[r²SCAN ΔSCF on r²SCAN+rVV10 geometries] CH3-functionalized α-cristobalite SiO2(101) with 4.9 Si–CH3 sites/nm², F atom (in C4F6; bonded to C; F-C 1.31 Å; one of 3 alike) of reacted hexafluorobutadiene (turned into C5H3F6 (with CH3 from the slab, on Si)), adsorption density 0.61 nm⁻² (remark: not checked against measurements; other products may be lower): core-level F 1s binding-energy shift (relative to F bonded to C in gaseous C4F6, 1.31 Å from its heavy neighbour) = -1.43 eV, initial-state part of the F 1s shift (relative to F bonded to C in gaseous C4F6, 1.31 Å from its heavy neighbour) = -0.66 eV, final-state (screening) part of the F 1s shift (relative to F bonded to C in gaseous C4F6, 1.31 Å from its heavy neighbour) = -0.77 eV
[optB88-vdW//rev-vdW-DF2] CH3CH2CH2C* dissociation to CH2CH2CH2C* + H* at the (0001) surface of ruthenium (remark: not checked against measurements): reaction energy (each species adsorbed separately) = -0.14 eV